Q: What does HSE06+D3 give for Cu(OH)Br in P21/c?
A: The magnetic moment is 0.00 μB per atom.

Q: What does r2SCAN+rVV10 give for AgGaSnO2 in P1?
A: The magnetic moment is 0.00 μB per atom.

Q: What does r2SCAN+rVV10 give for Sc2Ag3Sb3 in Amm2?
A: The magnetic moment is 0.00 μB per atom.

Q: What does r²SCAN give for ScNbFe3Al in R3m?
A: The magnetic moment is 0.00 μB per atom.

Task: estimate the r²SCAN result for BaZnO in I4/mmm.
Answer: magnetic moment 0.00 μB per atom

Q: What does r2SCAN+U+rVV10 give for CoWO3(SeO4) in P21/c (remark: the magnetic order is undecided)?
A: The magnetic moment is 0.00 μB per atom.

Q: What does r²SCAN give for SrCaAgF5 in Pnma?
A: The magnetic moment is 0.00 μB per atom.

Task: estimate the r²SCAN result for BaLa5Ga3 in Pmc21 (remark: the magnetic order is undecided).
Answer: magnetic moment 0.22 μB per atom